SnGe7Si4 (Pm), H_i⁰ center, vs. pure elements, 24 atoms/cell / DFT-HSE06 (remark: doubtful: it includes the strain energy of another functional's geometry) / formation energy 1.77 eV
Ba8Pt2Pd3 (C2/m), Pd_Pt⁰ center, vs. pure elements, 26 atoms/cell / r²SCAN+SOC (remark: doubtful: it includes the strain energy of another functional's geometry) / formation energy 0.59 eV